Simulation summary

Compound & Space group & System & Theory & Result \\
\hline
ZnInGaO$_4$ & R3m & ordered model & GGA-PBEsol & distance from Zn to O (the nearest O) 1.97 Å; stretching force constant between Zn and O (the nearest O) 5.4 eV/Å²; distance from Zn to O (the 2nd to 4th nearest O) 2.00 Å; stretching force constant between Zn and O (the 2nd to 4th nearest O) 4.7 eV/Å²; distance from Zn to O (the 5th nearest O) 2.52 Å; stretching force constant between Zn and O (the 5th nearest O) -0.7 eV/Å² \\
alpha-Ga$_2$O$_3$ & - & Zn$_{Ga}$, charge -1 & r²SCAN & distance from Zn to O (the 3 nearest O) 1.98 Å; stretching force constant between Zn and O (the 3 nearest O) 5.7 eV/Å²; distance from Zn to O (the 4th to 6th nearest O) 2.23 Å; stretching force constant between Zn and O (the 4th to 6th nearest O) 0.5 eV/Å² \\
c-In$_2$O$_3$ & - & Zn$_{i}$, charge +2 & GGA-PBEsol & distance from Zn to O (the 3 nearest O) 2.09 Å; stretching force constant between Zn and O (the 3 nearest O) 2.4 eV/Å²; distance from Zn to O (the 4th to 6th nearest O) 2.33 Å; stretching force constant between Zn and O (the 4th to 6th nearest O) -0.8 eV/Å²; distance from Zn to In (the nearest In) 2.59 Å; stretching force constant between Zn and In (the nearest In) 5.9 eV/Å² \\
MgO & Fm$\bar{3}$m & Zn$_{Mg}$, neutral & r²SCAN & distance from Zn to O (the 6 nearest O) 2.13 Å; stretching force constant between Zn and O (the 6 nearest O) 1.7 eV/Å² \\
monoclinic ZrO$_2$ & P2$_1$/c & Zn$_{Zr}$, charge -2 & r²SCAN & distance from Zn to O (the nearest O) 2.00 Å; stretching force constant between Zn and O (the nearest O) 4.1 eV/Å²; distance from Zn to O (the 2nd nearest O) 2.06 Å; stretching force constant between Zn and O (the 2nd nearest O) 1.8 eV/Å²; distance from Zn to O (the 3rd nearest O) 2.16 Å; stretching force constant between Zn and O (the 3rd nearest O) -0.1 eV/Å² \\
alpha-Al2O3 & R-3c & Zn on Al's site, charge -1 & HSE & distance from Zn to O (the 3 nearest O) 1.94 Å; stretching force constant between Zn and O (the 3 nearest O) 8.1 eV/Å²; distance from Zn to O (the 4th to 6th nearest O) 2.18 Å; stretching force constant between Zn and O (the 4th to 6th nearest O) 1.1 eV/Å² \\